DFT results

| compound | symmetry | case | method | remark | result |
|---|---|---|---|---|---|
| TiNb2N3 | Immm, No. 71 | +1.5% isotropic strain within the (100) plane | PET-OMat-S (machine-learned potential) | - | cell volume per atom 10.7 Å^3/atom |
| NaK2NF6 | Fm-3m, No. 225 | - | r2SCAN+D3(BJ) | - | cell volume per atom 12.8 Å^3/atom |
| C6H4F4Br2P2 | P-1, No. 2 | external pressure of 1.5 GPa | PET-OMAD-S+D3(BJ) (machine-learned potential) | - | cell volume per atom 13.4 Å^3/atom |
| MgLiP | P4/nmm | - | HSE12 | - | calculated smallest direct gap 1.989 eV; isotropic shear modulus μ (Hill approximation) 50.40 GPa; polycrystalline Young's modulus (Hill) 119.4 GPa; second-order elastic constant C11 158.1 GPa; second-order elastic constant C12 7.29 GPa; second-order elastic constant C13 28.87 GPa |
| In4CaBi2 | C2/m | - | r2SCAN | - | N(E) within ~0.2 eV of EF 0.487 states/eV per atom |
| Ce2S2Te | P-3m1 | - | PET-OMat-S (machine-learned potential) | - | formation energy per atom -1.84 eV atom⁻¹ |
| K2TiN2 | P-3m1 | - | LDA | without LO-TO splitting | top zone-centre optical mode 590 cm-1 |
| NaCl-type yttrium monosulphide | - | - | LDA | without LO-TO splitting | top zone-centre optical mode 309 cm-1 |
| C10H10O4S2 | P-1 | - | optB88-vdW | - | calculated band gap 2.74 eV |
| YCuP2Te6 | P-31c | - | HSE06+D3(BJ) | - | calculated band gap 0.83 eV |
| PbAuLa | P63mc, No. 186 | - | SevenNet-l3i5 (machine-learned potential) | - | second-order elastic constant C44 25.94 GPa; Poisson's ratio from the Hill-averaged bulk and shear moduli 0.371; longitudinal acoustic velocity (polycrystalline average) 2.793 km/s; transverse wave speed cT in a polycrystalline solid 1.264 km/s; θD from the mean sound velocity 140.1 K |
| Hf3Sn2Se7Te3 | P3m1 | - | r2SCAN+D3(BJ) | - | N(E) within ~0.4 eV of EF 0.154 states/eV per atom |